Relaxed structures from a DFT study of an Al vacancy near the interface of Al2O3 on Al0.25Ga0.75N(0001)

They can include metastable forms and reference structures, such as a clean host or a free molecule. Learned potentials proposed many of the starting structures, and made any amorphous part.

A periodic cell (Al70Ga56H4N75O79, charge +3), relaxed in r2SCAN:
284
Lattice="11.4785 0 0 -0.4415 11.47 0 -0.3357 -0.4538 23.5157" pbc="T T T"
N 2.525 4.03 0.032
N 0.342 1.686 0.133
Ga 2.196 2.195 0.126
N 8.721 2.408 0.135
N 10.937 4.808 0.087
N 7.84 5.506 0.058
N 0.792 10.108 0.056
N 4.707 6.301 0.194
N 6.923 8.599 0.173
N 3.947 9.342 0.218
N 6.546 0.16 0.254
N 1.732 7.094 0.262
N 10.042 7.853 0.314
N 9.118 10.931 0.314
Ga 2.574 10.621 0.459
Al 5.216 1.475 0.692
Ga 10.454 3.037 0.705
Ga 7.34 3.733 0.66
Ga 4.322 4.467 0.703
Ga 1.202 5.262 0.739
Ga 9.56 6.01 0.784
Ga 6.543 6.771 0.756
Al 3.485 7.579 0.81
Ga 0.344 8.352 0.816
Al 5.678 9.853 0.818
Ga 10.939 11.346 0.77
Al 8.274 0.728 0.851
Ga 8.664 9.097 0.869
N 5.289 1.42 2.565
N 8.241 0.684 2.739
N 10.513 2.991 2.674
N 7.369 3.749 2.665
N 4.297 4.486 2.679
N 1.217 5.339 2.719
N 9.608 6.013 2.747
N 6.522 6.807 2.717
N 3.386 7.582 2.712
N 5.657 9.901 2.716
N 10.943 11.384 2.727
N 0.386 8.341 2.769
N 8.722 9.087 2.793
N 2.619 10.919 2.808
N 3.166 0.578 3.113
Al 6.476 0.208 3.33
Ga 8.651 2.491 3.347
Ga 5.601 3.143 3.308
Ga 4.785 6.29 3.343
Ga 10.93 4.766 3.396
Ga 7.821 5.5 3.356
Al 1.664 7.099 3.378
Ga 10.032 7.787 3.387
Ga 6.962 8.573 3.404
Ga 4.023 9.244 3.427
Ga 9.076 10.869 3.401
Ga -0.012 1.62 3.51
Ga 2.618 4.327 3.468
Ga 0.584 10.067 3.513
N 6.511 0.176 5.223
N 0.277 1.719 5.344
N 8.772 2.478 5.293
N 5.626 3.207 5.256
N 2.521 3.975 5.295
N 10.912 4.707 5.335
N 7.794 5.544 5.3
N 4.776 6.307 5.288
N 1.648 7.029 5.261
N 10.022 7.838 5.324
N 6.974 8.564 5.342
N 3.821 9.38 5.298
N 9.163 10.838 5.337
N 3.372 0.86 5.377
N 0.803 10.117 5.37
Ga 8.259 0.686 5.94
Ga 5.137 1.415 5.881
Ga 7.39 3.731 5.921
Ga 4.34 4.492 5.92
Ga 9.577 6.026 5.938
Al 6.518 6.805 5.915
Ga 3.411 7.559 5.945
Al 8.718 9.082 5.948
Ga 5.637 9.886 5.942
Ga 11.355 -0.1 6.038
Ga 2.108 2.158 5.951
Al 10.464 2.984 5.993
Ga 1.183 5.261 5.995
Ga 0.324 8.294 5.983
Al 2.538 10.624 5.976
N 5.152 1.443 7.844
N 4.256 4.491 7.832
N 6.52 6.804 7.789
N 8.743 9.097 7.827
N -0.072 -0.055 7.949
N 8.275 0.704 7.882
N 2.034 2.233 7.917
N 10.481 2.906 7.872
N 7.427 3.696 7.862
N 1.238 5.225 7.932
N 9.605 6.011 7.864
N 3.421 7.616 7.87
N 0.333 8.308 7.902
N 5.571 9.871 7.865
N 2.547 10.58 7.854
Ga 4.752 6.294 8.433
Ga 6.486 0.196 8.515
Ga 3.386 0.919 8.51
Al 8.73 2.445 8.485
Ga 5.62 3.223 8.452
Al 2.56 3.965 8.498
Ga 10.889 4.723 8.537
Ga 7.824 5.518 8.48
Ga 1.67 7.051 8.54
Ga 10.038 7.789 8.533
Ga 6.952 8.612 8.457
Al 3.847 9.369 8.499
Ga 9.17 10.881 8.534
Al 0.318 1.694 8.572
Ga 0.797 10.084 8.581
N 4.759 6.277 10.338
N 8.768 2.462 10.358
N 5.598 3.27 10.377
N 2.645 3.979 10.395
N 7.804 5.534 10.418
N 6.932 8.692 10.377
N 3.848 9.409 10.381
N 6.45 0.204 10.465
N 3.357 0.891 10.476
N 0.294 1.683 10.503
N 10.869 4.697 10.489
N 1.685 7.028 10.493
N 10.052 7.759 10.464
N 0.838 10.043 10.524
N 9.201 10.885 10.463
Ga 7.398 3.715 10.931
Ga 1.23 5.198 10.91
Ga 5.113 1.513 11.037
Al 4.378 4.56 10.996
Ga 6.496 6.858 10.972
Ga 3.488 7.595 10.995
Ga 8.736 9.107 11.019
Al 5.592 9.904 10.995
Ga 8.263 0.683 11.088
Ga 2.078 2.227 11.079
Al 10.449 2.929 11.063
Al 2.547 10.602 11.124
Ga -0.073 -0.179 11.208
Ga 9.53 6.009 11.186
Ga 0.329 8.256 11.166
H 8.284 0.68 12.62
O 4.75 4.77 12.746
O 1.163 4.995 12.734
O 6.599 7.337 12.732
O 5.347 9.897 12.729
O 4.732 2.033 12.849
O 7.343 3.372 12.759
O 3.869 7.467 12.788
O 9.067 8.966 12.833
O 10.407 2.982 12.882
O 2.595 10.803 12.914
O 1.864 2.425 12.993
O 9.001 6.107 13.008
O -0.248 10.743 13.004
O 0.231 7.883 13.056
Al 5.695 3.396 13.624
Al 8.156 7.649 13.563
Al 0.514 3.565 13.677
Al 5.32 8.282 13.695
Al 8.766 2.856 13.76
Al 3.987 6.02 13.814
Al 0.837 6.382 13.792
Al 4.18 10.731 13.818
Al 3.318 2.179 13.986
Al 10.576 9.204 13.954
Al 1.148 11.172 14.194
O 8.697 1.287 14.632
O -0.364 5.37 14.612
O 2.402 6.171 14.669
O 5.547 0.399 14.807
O 4.136 3.565 14.833
Al 9.333 5.704 14.787
O 6.964 8.56 14.759
O 4.233 9.299 14.847
O 5.099 6.767 14.931
O 3.093 0.714 15.01
O 9.597 7.599 14.988
O 0.446 0.808 15.082
O 6.683 2.918 15.087
O 9.037 3.954 15.069
O 0.766 9.657 15.118
O 9.484 10.194 15.132
Al 10.171 0.449 15.27
Al 7.044 1.091 15.426
O 0.856 3.367 15.413
O 7.532 5.855 15.526
Al 7.999 9.553 15.841
Al 6.513 7.234 16.006
Al 7.501 4.142 16.175
Al 4.509 0.762 16.333
Al -0.121 4.752 16.336
Al 2.345 6.351 16.43
O 7.269 11.023 16.407
Al 4.032 9.024 16.527
Al 0.553 1.946 16.554
Al 4.35 3.876 16.569
O 10.318 1.285 16.801
O 9.746 5.702 16.844
O 2.521 8.098 16.761
Al 1.002 9.121 16.761
O 0.737 6.141 16.914
Al 9.649 7.484 16.883
O 6.135 1.347 17.033
O 7.994 8.187 16.993
O 3.811 2.285 17.122
O 5.923 4.435 17.217
O 5.316 7.963 17.216
O 3.25 5.105 17.314
O 10.824 8.774 17.291
O 3.948 10.656 17.278
O -0.202 3.427 17.567
O 8.476 3.711 17.676
Al 7.154 0.302 17.919
O 1.524 1.382 18.037
Al 9.589 2.387 17.952
O 1.588 9.83 18.356
Al 9.07 5.259 18.55
O 8.469 1.111 18.663
Al 3.253 2.243 18.783
O 9.732 7.145 18.888
Al 5.085 7.584 18.923
Al 10.266 9.196 18.947
Al 5.891 4.548 19.022
Al 1.504 -0.074 19.075
Al 4.101 10.56 19.15
O 5.905 10.698 19.066
Al 2.935 5.263 19.209
O 8.691 10.028 19.231
O -0.632 10.92 19.172
Al 0.253 3.351 19.331
O 2.114 3.605 19.335
O 4.662 5.928 19.302
O 3.756 8.724 19.3
O 1.685 6.583 19.355
Al 9.839 0.386 19.546
O 3.43 0.534 19.462
O 10.536 2.061 19.485
O 4.781 3.199 19.537
O 10.625 4.845 19.537
Al 1.951 8.379 19.496
O 7.517 5.137 19.571
Al -0.175 6.587 19.675
Al 7.109 9.601 19.698
O 6.505 8.005 19.803
O 0.127 8.457 19.947
O 1.594 -0.325 21.005
O 6.7 1.967 21.214
O 0.502 3.493 21.23
O 3.035 5.126 21.16
O 4.025 10.531 21.163
O 9.312 0.536 21.295
O 2.045 8.613 21.343
Al 3.242 0.374 21.383
O 3.373 2.208 21.426
Al 5.237 2.863 21.389
O 5.792 4.678 21.429
Al 2.232 3.615 21.537
O 8.91 3.769 21.466
Al 7.582 5.053 21.48
O 10.849 6.31 21.462
Al 0.449 9.52 21.545
O 7.229 9.68 21.482
Al 10.565 4.484 21.646
O 8.03 6.842 21.603
O 4.847 7.559 21.607
O 10.032 9.207 21.635
Al 8.325 2.037 21.734
Al 6.641 7.993 21.727
Al 4.484 5.824 21.83
Al 3.7 8.911 21.808
Al 9.637 7.463 21.99
Al 8.739 10.397 21.997
H -0.165 1.169 22.635
H 6.256 -0.329 22.744
H 1.361 6.668 22.755
N 3.19 0.433 23.446
N 5.236 2.74 23.51

A periodic cell (Al70Ga56H4N75O79, charge +3), relaxed in r2SCAN:
284
Lattice="11.4785 0 0 -0.4415 11.47 0 -0.3357 -0.4538 23.5157" pbc="T T T"
N 0.76 10.092 0.033
N 2.533 4.009 0.085
N 10.937 4.787 0.087
N 7.832 5.486 0.071
N 0.341 1.679 0.157
N 8.705 2.395 0.151
N 4.702 6.285 0.204
N 6.912 8.584 0.188
N 3.937 9.338 0.201
N 6.523 0.144 0.296
Al 5.177 1.453 0.319
N 5.586 3.177 0.291
N 1.723 7.083 0.261
N 10.03 7.841 0.312
Ga 2.546 10.612 0.291
N 9.093 10.922 0.323
Ga 2.15 2.208 0.71
Ga 10.468 3.004 0.735
Ga 7.365 3.721 0.714
Ga 4.294 4.468 0.778
Ga 1.207 5.24 0.784
Ga 9.567 5.987 0.783
Ga 6.535 6.748 0.77
Al 3.472 7.566 0.798
Ga 0.338 8.334 0.813
Al 5.658 9.817 0.828
Ga 10.929 11.362 0.771
Al 8.276 0.728 0.873
Ga 8.663 9.087 0.88
N 2.11 2.23 2.621
N 10.515 2.947 2.694
N 7.422 3.717 2.717
N 4.289 4.504 2.742
N 1.24 5.312 2.74
N 9.62 5.997 2.744
N 6.522 6.782 2.736
N 3.391 7.566 2.704
N 5.665 9.872 2.731
N 10.946 11.378 2.722
N 8.202 0.685 2.755
N 0.403 8.305 2.765
N 8.74 9.092 2.804
N 4.932 1.218 2.858
N 3.862 0.806 3.109
Ga 0.424 1.707 3.363
Ga 8.761 2.474 3.388
Ga 5.685 3.413 3.4
Ga 2.528 3.943 3.359
Ga 10.963 4.725 3.376
Ga 7.862 5.506 3.379
Ga 4.761 6.263 3.374
Al 1.674 7.026 3.386
Ga 10.045 7.76 3.386
Ga 7.015 8.523 3.419
Ga 9.138 10.899 3.403
Al 6.611 0.05 3.456
Ga 4.11 9.116 3.489
Ga 0.464 10.018 3.531
N 6.536 0.164 5.28
N 0.324 1.716 5.306
N 8.795 2.463 5.325
N 5.653 3.205 5.286
N 2.543 3.97 5.297
N 10.93 4.698 5.33
N 7.817 5.54 5.316
N 4.795 6.313 5.312
N 1.667 7.027 5.269
N 10.043 7.832 5.322
N 3.846 9.373 5.309
N 9.184 10.834 5.338
N 3.426 0.882 5.393
N 6.994 8.557 5.353
N 0.826 10.114 5.35
Ga 5.157 1.418 5.942
Ga 2.124 2.169 5.948
Ga 4.3 4.496 5.921
Ga 9.616 6.011 5.941
Al 6.537 6.795 5.935
Al 2.559 10.646 5.947
Ga 11.387 -0.05 6.005
Ga 8.31 0.683 5.975
Al 10.523 2.953 5.963
Ga 7.439 3.726 5.951
Ga 1.222 5.232 5.967
Ga 3.41 7.54 5.969
Ga 0.351 8.284 5.984
Al 8.749 9.079 5.953
Ga 5.66 9.86 5.987
N 4.28 4.487 7.839
N 6.542 6.801 7.803
N 8.761 9.091 7.83
N 2.57 10.577 7.835
N -0.049 -0.059 7.931
N 8.3 0.695 7.903
N 5.187 1.441 7.877
N 2.061 2.225 7.934
N 10.508 2.897 7.862
N 7.452 3.692 7.879
N 1.259 5.22 7.927
N 9.627 6.006 7.867
N 3.437 7.611 7.883
N 0.353 8.304 7.899
N 5.591 9.863 7.891
Ga 4.771 6.288 8.438
Ga 6.516 0.191 8.539
Ga 3.402 0.913 8.509
Al 8.765 2.442 8.487
Ga 5.641 3.23 8.466
Al 2.577 3.958 8.497
Ga 10.917 4.711 8.524
Ga 7.851 5.517 8.488
Ga 1.681 7.037 8.539
Ga 10.061 7.783 8.532
Ga 6.977 8.602 8.473
Al 3.857 9.366 8.504
Ga 9.205 10.872 8.532
Al 0.344 1.687 8.564
Ga 0.816 10.085 8.564
N 4.774 6.275 10.341
N 8.788 2.458 10.36
N 5.616 3.266 10.387
N 2.662 3.975 10.398
N 7.821 5.53 10.422
N 6.947 8.684 10.389
N 3.862 9.402 10.383
N 6.473 0.195 10.483
N 3.378 0.881 10.477
N 0.31 1.673 10.5
N 10.886 4.69 10.483
N 1.697 7.022 10.494
N 10.068 7.755 10.463
N 0.853 10.039 10.511
N 9.221 10.875 10.461
Ga 7.418 3.709 10.929
Ga 1.244 5.191 10.907
Ga 5.131 1.507 11.036
Al 4.392 4.557 10.994
Ga 6.508 6.849 10.977
Ga 3.499 7.588 10.996
Ga 8.753 9.1 11.02
Al 5.605 9.895 11.003
Ga 8.29 0.677 11.089
Ga 2.095 2.219 11.067
Al 10.469 2.923 11.056
Al 2.558 10.594 11.116
Ga -0.055 -0.187 11.201
Ga 9.55 6.004 11.179
Ga 0.345 8.254 11.162
H 8.33 0.677 12.62
O 4.771 4.772 12.739
O 1.172 4.986 12.734
O 6.593 7.324 12.738
O 5.344 9.887 12.734
O 4.745 2.024 12.847
O 7.357 3.362 12.756
O 3.867 7.454 12.792
O 9.062 8.955 12.835
O 10.423 2.973 12.876
O 2.59 10.781 12.903
O 1.874 2.414 12.985
O 9.011 6.107 12.997
O -0.247 10.721 12.997
O 0.236 7.877 13.052
Al 5.704 3.394 13.61
Al 8.149 7.638 13.564
Al 8.783 2.844 13.745
Al 0.531 3.549 13.665
Al 5.313 8.274 13.697
Al 3.989 6.005 13.817
Al 0.845 6.378 13.785
Al 4.169 10.724 13.813
Al 10.57 9.187 13.949
Al 3.326 2.169 13.974
Al 1.144 11.156 14.183
O 8.692 1.282 14.628
O -0.356 5.38 14.618
O 2.402 6.17 14.673
O 5.554 0.384 14.801
O 4.128 3.579 14.802
Al 9.345 5.702 14.765
O 6.954 8.558 14.76
O 4.22 9.294 14.846
O 5.092 6.763 14.939
O 3.1 0.689 14.982
O 9.603 7.597 14.981
O 0.433 0.801 15.059
O 6.677 2.915 15.083
O 9.046 3.95 15.052
O 0.761 9.65 15.124
O 9.475 10.182 15.128
Al 10.16 0.434 15.258
Al 7.043 1.091 15.423
O 0.851 3.36 15.406
O 7.547 5.866 15.488
Al 7.989 9.547 15.84
Al 6.509 7.227 16.003
Al 7.515 4.15 16.14
Al 4.512 0.743 16.31
Al -0.125 4.744 16.334
Al 2.343 6.34 16.434
O 7.266 11.019 16.413
Al 0.524 1.935 16.523
Al 4.351 3.88 16.534
Al 4.021 9.018 16.522
O 10.299 1.268 16.79
O 9.741 5.696 16.843
O 2.515 8.088 16.776
Al 0.99 9.108 16.764
O 0.742 6.114 16.941
Al 9.64 7.475 16.868
O 6.125 1.34 17.028
O 3.798 2.275 17.043
O 7.987 8.174 16.987
O 5.929 4.486 17.141
O 5.306 7.969 17.226
O 3.268 5.104 17.3
O 10.813 8.758 17.294
O 3.931 10.65 17.281
O -0.231 3.408 17.553
O 8.46 3.706 17.664
Al 7.146 0.301 17.92
Al 9.588 2.385 17.944
O 1.514 1.329 17.969
O 1.577 9.813 18.362
Al 9.061 5.253 18.544
Al 3.131 2.209 18.649
O 8.454 1.122 18.668
Al 5.89 4.605 18.923
O 9.714 7.138 18.893
Al 5.065 7.593 18.93
Al 10.222 9.166 18.947
Al 1.462 -0.097 19.06
O 5.875 10.722 19.082
O 2.084 3.583 19.207
Al 2.922 5.219 19.211
O 8.652 10.02 19.239
Al 4.067 10.586 19.154
O -0.67 10.896 19.153
Al 0.249 3.36 19.328
O 4.651 5.933 19.296
O 3.383 0.56 19.45
O 4.791 3.232 19.38
O 1.682 6.566 19.38
O 3.746 8.737 19.358
Al 9.818 0.383 19.55
O 10.55 2.044 19.478
O 10.607 4.832 19.526
Al 1.928 8.365 19.502
O 7.494 5.137 19.56
Al -0.188 6.567 19.68
Al 7.07 9.619 19.723
O 6.481 8.017 19.817
O 0.104 8.444 19.946
O 1.548 -0.329 20.978
Al 5.201 2.878 21.102
O 3.041 5.037 21.146
O 0.537 3.509 21.212
O 3.977 10.572 21.176
O 9.256 0.527 21.288
O 6.626 1.935 21.282
O 2.02 8.625 21.349
Al 3.163 0.419 21.379
O 3.473 2.238 21.421
O 5.766 4.619 21.442
O 8.887 3.744 21.459
Al 7.559 5.027 21.486
O 10.822 6.289 21.459
Al 0.404 9.513 21.523
O 7.184 9.683 21.51
O 7.999 6.82 21.608
O 4.827 7.526 21.615
O 9.99 9.192 21.624
Al 2.235 3.564 21.717
Al 10.567 4.453 21.664
Al 6.62 7.977 21.738
Al 3.695 8.904 21.746
Al 8.284 2.024 21.759
Al 4.461 5.78 21.843
Al 9.613 7.441 21.99
Al 8.712 10.393 22.006
H -0.014 1.209 22.65
H 6.298 -0.409 22.79
H 1.342 6.639 22.754
N 3.118 0.455 23.426

A periodic cell (Al70Ga56H4N75O79, charge +3), relaxed in r2SCAN:
284
Lattice="11.4785 0 0 -0.4415 11.47 0 -0.3357 -0.4538 23.5157" pbc="T T T"
N 3.473 0.82 0.062
N 10.939 4.764 0.108
N 7.826 5.466 0.085
N 0.766 10.051 0.062
N 8.726 2.38 0.18
N 2.539 3.941 0.175
N 4.708 6.261 0.205
N 6.903 8.584 0.198
N 3.936 9.293 0.235
N 0.404 1.664 0.28
N 5.576 3.119 0.342
N 1.722 7.036 0.263
N 10.013 7.818 0.324
N 9.094 10.919 0.347
N 6.481 0.17 0.414
Ga 2.534 10.537 0.619
Ga 7.356 3.696 0.726
Al 5.09 1.428 0.794
Ga 2.246 2.125 0.751
Ga 10.482 2.986 0.756
Ga 4.329 4.46 0.799
Ga 1.204 5.209 0.792
Ga 9.558 5.97 0.797
Ga 6.536 6.746 0.775
Al 3.473 7.529 0.812
Ga 0.327 8.293 0.817
Ga 10.937 11.318 0.794
Al 8.258 0.715 0.902
Ga 8.652 9.077 0.889
Al 5.647 9.819 0.852
N 10.586 2.919 2.723
N 7.428 3.712 2.735
N 6.529 6.804 2.738
N 3.377 7.541 2.708
N 5.591 9.901 2.746
N 10.992 11.348 2.743
N 8.172 0.684 2.787
N 4.315 4.539 2.766
N 1.246 5.253 2.756
N 9.622 5.989 2.76
N 0.383 8.26 2.764
N 8.713 9.095 2.811
N 4.821 1.371 2.894
N 2.462 2.014 2.899
Ga 5.652 3.306 3.349
Ga 3.841 9.31 3.329
Al 6.452 0.138 3.417
Ga 0.393 1.631 3.419
Ga 8.758 2.46 3.386
Ga 2.602 4.049 3.414
Ga 10.951 4.724 3.396
Ga 7.847 5.511 3.377
Ga 4.772 6.323 3.375
Al 1.672 7.015 3.367
Ga 10.044 7.786 3.379
Ga 6.947 8.576 3.41
Ga 0.782 10.039 3.372
Ga 9.14 10.884 3.399
N 3.527 1.255 3.497
N 3.457 1.043 4.938
N 6.532 0.19 5.269
N 0.327 1.732 5.33
N 8.801 2.484 5.328
N 5.666 3.268 5.28
N 2.559 4.026 5.322
N 10.935 4.717 5.346
N 7.823 5.573 5.319
N 4.803 6.356 5.316
N 1.668 7.05 5.256
N 10.044 7.858 5.321
N 6.992 8.587 5.348
N 3.839 9.421 5.25
N 0.845 10.157 5.288
N 9.187 10.854 5.336
Ga 5.254 1.493 5.883
Ga 2.071 2.275 5.941
Ga 7.454 3.766 5.938
Ga 4.341 4.554 5.927
Ga 9.616 6.046 5.938
Al 6.544 6.832 5.928
Ga 3.419 7.593 5.925
Ga 0.352 8.329 5.936
Al 8.744 9.1 5.939
Ga 5.645 9.876 5.934
Al 2.555 10.632 5.854
Ga -0.087 -0.072 5.977
Ga 8.312 0.695 5.953
Al 10.508 2.98 5.974
Ga 1.208 5.292 5.981
N 2.585 10.663 7.739
N 5.156 1.47 7.803
N 4.283 4.526 7.84
N 6.545 6.831 7.8
N 8.763 9.118 7.821
N -0.048 -0.035 7.909
N 8.295 0.722 7.889
N 2.078 2.247 7.884
N 10.513 2.922 7.865
N 7.454 3.717 7.872
N 1.26 5.25 7.929
N 9.632 6.034 7.866
N 3.435 7.656 7.853
N 0.362 8.345 7.866
N 5.59 9.892 7.853
Ga 5.642 3.263 8.447
Ga 4.771 6.336 8.429
Ga 6.508 0.211 8.5
Ga 3.408 0.95 8.511
Al 8.762 2.464 8.483
Al 2.586 3.999 8.488
Ga 10.913 4.741 8.529
Ga 7.852 5.547 8.485
Ga 1.686 7.08 8.522
Ga 10.068 7.817 8.519
Ga 6.976 8.636 8.457
Al 3.86 9.41 8.459
Ga 0.822 10.121 8.528
Ga 9.202 10.896 8.521
Al 0.34 1.705 8.55
N 4.772 6.302 10.333
N 3.855 9.438 10.344
N 6.462 0.224 10.445
N 8.788 2.479 10.355
N 5.614 3.285 10.368
N 2.661 3.994 10.384
N 7.821 5.553 10.42
N 6.945 8.716 10.377
N 3.376 0.909 10.46
N 0.318 1.698 10.483
N 10.887 4.713 10.483
N 1.701 7.049 10.477
N 10.073 7.781 10.453
N 0.862 10.066 10.479
N 9.223 10.9 10.452
Ga 7.418 3.732 10.928
Ga 1.246 5.218 10.901
Ga 5.133 1.53 11.033
Al 4.394 4.58 10.987
Ga 6.51 6.879 10.969
Ga 3.5 7.621 10.981
Ga 8.754 9.124 11.017
Al 5.598 9.925 10.987
Ga 8.282 0.698 11.073
Ga 2.093 2.247 11.075
Al 10.471 2.944 11.054
Al 2.56 10.617 11.105
Ga -0.05 -0.169 11.191
Ga 9.551 6.028 11.182
Ga 0.349 8.277 11.153
H 8.285 0.679 12.605
O 4.762 4.779 12.738
O 1.182 5.003 12.724
O 6.603 7.351 12.728
O 5.333 9.913 12.72
O 4.744 2.031 12.839
O 7.351 3.373 12.751
O 3.873 7.484 12.778
O 9.073 8.962 12.83
O 10.421 2.984 12.872
O 2.592 10.791 12.889
O 1.877 2.433 12.985
O 9.014 6.114 13.001
O 0.243 7.883 13.042
O -0.234 10.725 12.983
Al 5.704 3.398 13.62
Al 8.159 7.648 13.565
Al 8.776 2.851 13.749
Al 0.522 3.579 13.677
Al 5.325 8.299 13.695
Al 3.995 6.034 13.803
Al 0.852 6.386 13.788
Al 4.165 10.744 13.823
Al 3.327 2.17 13.978
Al 10.58 9.19 13.954
Al 1.149 11.153 14.184
O 8.704 1.281 14.62
O -0.346 5.359 14.604
O 2.414 6.176 14.666
O 5.566 0.395 14.806
O 4.146 3.56 14.815
Al 9.35 5.703 14.779
O 6.969 8.566 14.76
O 5.106 6.779 14.92
O 4.236 9.31 14.854
O 3.118 0.676 14.971
O 9.615 7.596 14.987
O 0.448 0.797 15.066
O 6.696 2.914 15.08
O 9.049 3.952 15.056
O 0.759 9.646 15.123
O 9.486 10.187 15.125
Al 10.172 0.439 15.263
Al 7.059 1.09 15.432
O 0.862 3.354 15.411
O 7.544 5.859 15.505
Al 8.006 9.548 15.849
Al 6.516 7.232 16.006
Al 7.519 4.144 16.159
Al 4.531 0.741 16.326
Al -0.114 4.739 16.341
Al 2.356 6.343 16.433
O 7.281 11.02 16.419
Al 0.544 1.928 16.543
Al 4.031 9.02 16.536
Al 4.35 3.869 16.552
O 10.312 1.27 16.795
O 9.752 5.687 16.839
O 2.52 8.094 16.761
Al 0.993 9.109 16.773
O 0.747 6.128 16.914
Al 9.65 7.469 16.891
O 6.146 1.341 17.036
O 7.995 8.171 16.988
O 3.805 2.262 17.066
O 5.93 4.452 17.177
O 5.309 7.946 17.228
O 3.269 5.101 17.306
O 10.814 8.763 17.309
O 3.944 10.653 17.293
O -0.208 3.405 17.567
O 8.478 3.699 17.672
Al 7.158 0.295 17.934
O 1.529 1.313 17.992
Al 9.602 2.377 17.96
O 1.575 9.801 18.378
Al 9.07 5.243 18.56
O 8.473 1.111 18.679
Al 3.16 2.186 18.689
O 9.72 7.108 18.894
Al 5.063 7.572 18.941
Al 5.888 4.561 18.967
Al 10.251 9.183 18.97
Al 1.496 -0.105 19.105
O 5.888 10.712 19.092
O 2.097 3.563 19.223
Al 2.916 5.199 19.235
O 8.669 10.013 19.247
Al 4.077 10.564 19.182
O -0.645 10.902 19.196
Al 0.267 3.346 19.346
O 4.646 5.906 19.328
O 3.744 8.721 19.319
O 4.785 3.184 19.437
O 1.681 6.545 19.387
O 3.393 0.534 19.49
O 10.56 2.042 19.492
O 10.622 4.815 19.548
Al 1.938 8.349 19.519
Al 9.834 0.38 19.576
O 7.499 5.109 19.578
Al -0.187 6.56 19.704
Al 7.084 9.607 19.734
O 6.48 8.008 19.822
O 0.107 8.427 19.965
O 1.576 -0.348 21.037
Al 5.203 2.829 21.179
O 0.549 3.487 21.248
O 3.031 4.997 21.189
O 3.991 10.527 21.21
O 9.28 0.519 21.313
O 6.66 1.932 21.296
O 2.03 8.581 21.355
Al 3.198 0.362 21.485
O 3.465 2.186 21.498
O 8.9 3.734 21.482
O 5.765 4.592 21.459
Al 7.559 5.008 21.503
O 10.814 6.276 21.479
O 7.203 9.668 21.518
O 7.987 6.807 21.621
O 4.817 7.516 21.622
O 10 9.18 21.649
Al 0.44 9.492 21.58
Al 10.573 4.44 21.676
Al 6.61 7.974 21.747
Al 8.306 2.012 21.785
Al 2.243 3.517 21.772
Al 4.463 5.765 21.841
Al 3.674 8.89 21.837
Al 9.601 7.432 22.003
Al 8.721 10.383 22.028
H 0.121 1.219 22.771
H 1.343 6.593 22.757
H 6.128 -0.223 22.9
